SiOₓ (amorphous, x = 1.75, cell formula Si₄₀O₇₀), reaction Si-O + H2O → Si-OH + H-O of one molecule with one Si-O bond, at one 1.64 Å bond picked for a low transition state and for a low product, with the attacked Si bonded to 3 O and 1 Si, and the leaving O to 2 Si at an angle of 139° to the bond | rev-vdW-DF2 on r2SCAN+rVV10 geometries (remark: barely checked against measurements; the glass is a bond-switching model; probably about 0.2 eV too low, to judge by coupled cluster on molecules) | TS energy (relative to the isolated molecule and bare glass) 0.54 eV | activation barrier ΔE‡ referenced to the molecule's most stable precursor state at the bond 0.87 eV
bare Ru(0001), reaction Hf(OtBu)4 → Hf(OtBu)3* + OtBu* (Hf(OtBu)4 = tetrakis(tert-butoxo)hafnium) at a full inhibitor layer of butanal (bound by butanal → C4H7O* + ½ H2; 3.8 per nm²), less one molecule per cell,, 1.57 nm² cell | optB88-vdW//r2SCAN+rVV10 (remark: not checked against measurements; an unconfirmed saddle; the inhibitors move aside, over an unknown barrier) | energy of the transition state with respect to the separated reactants 0.99 eV | energy barrier with respect to the adsorbed state 2.56 eV | shift of the transition-state energy by the inhibitor, inhibited less uninhibited surface, each at its best site 2.92 eV
hydroxylated monoclinic ZrO2(-111), with 4.5 bridging OH per nm², reaction O-H* + HfCl4 → O-HfCl3* + HCl at a full inhibitor layer of butanal (bound by butanal + H* → C4H9O*; 3.0 per nm²), 1.33 nm² cell | HSE06-D3(BJ)//r2SCAN+rVV10 (remark: not checked against measurements; a lower path may exist; from a constrained structure, not a true saddle; the top may be a constrained point on the way into the layer) | energy of the transition state with respect to the separated reactants -0.28 eV | shift of the transition-state energy by the inhibitor, inhibited less uninhibited surface, each at its best site 2.52 eV
bare W(110), reaction [C2H3O2]* + Ru(EtCp)2 → EtCp* + [C2H3O2]Ru(EtCp)* (Ru(EtCp)2 = bis(ethylcyclopentadienyl)ruthenium) at a full inhibitor layer of acetic acid (bound by AcOH → C2H3O2* + ½ H2; 7.4 per nm²), less one molecule per cell,, 1.48 nm² cell | optB88-vdW//r2SCAN+rVV10 (remark: not checked against measurements; from a constrained structure, not a true saddle) | energy of the transition state with respect to the separated reactants 6.41 eV | energy barrier with respect to the adsorbed state 6.95 eV
bare Mo(110), reaction [C2H5O]* + Ru(EtCp)2 → EtCp* + [C2H5O]Ru(EtCp) (Ru(EtCp)2 = bis(ethylcyclopentadienyl)ruthenium) at a full inhibitor layer of ethanol (bound by EtOH → C2H5O* + ½ H2; 5.9 per nm²), less one molecule per cell,, 1.54 nm² cell | r2SCAN+rVV10 (remark: not checked against measurements; a lower path may exist; from a constrained structure, not a true saddle; the reference layer relaxed to a lower form) | energy of the transition state with respect to the separated reactants 3.75 eV | energy barrier with respect to the adsorbed state 4.47 eV
disordered RuO2 layer on Ru(0001), with 3.8 OH per nm² (a model of ruthenium's native oxide), reaction Ru(tmm)(CO)3 → Ru(tmm)(CO)2* + CO (Ru(tmm)(CO)3 = tricarbonyl(trimethylenemethane)ruthenium) at a full inhibitor layer of bis(dimethylamino)dimethylsilane (bound by SiMe2(NMe2)2 + H* → SiC4H12N* + C2H7N; 1.9 per nm²), 1.57 nm² cell | r2SCAN+rVV10 (remark: not checked against measurements; a spectator ligand has slipped on or left its metal; from a constrained structure, not a true saddle; one patch of a glass that a learned potential made; the constraint may raise the top; the true top may be higher) | energy of the transition state with respect to the separated reactants 1.92 eV | energy barrier with respect to the adsorbed state 2.58 eV | shift of the transition-state energy by the inhibitor, inhibited less uninhibited surface, each at its best site 1.60 eV
SiOCH model surface of methylated a-SiO₂ (2.8 Si-CH₃/nm², 1.4 OH/nm²), reaction [C4H9O3P]H* + MoO2Cl2 → [C4H9O3P]MoO2Cl* + HCl at a full inhibitor layer of butylphosphonic acid (bound by BuPO3H2 + OH* → PC4H10O3* + H2O; 0.7 per nm²), 1.45 nm² supercell | rev-vdW-DF2//r2SCAN+rVV10 (remark: not checked against measurements; from a constrained structure, not a true saddle; one patch of a glass that a learned potential made; the constraint may raise the top; the slab may have a lower form) | energy of the transition state with respect to the separated reactants -0.32 eV | energy barrier with respect to the adsorbed state 0.54 eV
P2O5-SiO2 glass with an atomic ratio Si:P of 8:1 (model composition Si₃₂P₄O₇₄), reaction P=O + HF → P(F)-OH of one molecule with one P=O bond, one typical 1.45 Å bond, attacked P center with r_P–O = 1.45/1.57/1.57/1.58 Å, O of P=O coordinated by 1 P | r2SCAN on r2SCAN+rVV10 geometries (remark: barely checked against measurements; the glass is a bond-switching model; probably about 0.2 eV too low, to judge by coupled cluster on molecules) | TS energy (relative to the isolated molecule and bare glass) 0.62 eV | activation barrier ΔE‡ referenced to the molecule's most stable precursor state at the bond 1.28 eV